First-principles data

tetragonal barium aluminum tantalate (P4/mmm, no. 123) by DFT-PBEsol (remark: without LO-TO splitting) -> highest Γ-point phonon frequency 697 cm⁻¹